First-principles data

compound & case & theory & remark & principal component of A(⁶⁷Zn) with the smallest absolute value [MHz] & principal component of A(⁶⁷Zn) with the second-largest absolute value [MHz] & ⁶⁷Zn principal hyperfine coupling constant (largest in magnitude) [MHz] \\
\hline
zincite (OZn) & bismuth substituting for zinc (BiZn), charge +2, spin 1/2, about C3v symmetry, nucleus: Zn with 4 O at 1.92 to 2.05 Å, 2.05 Å from the atom with the most spin, mean of 6 alike & HSE06 & the isotropic part lacks core polarization & -2.19 & -3.02 & -3.37 \\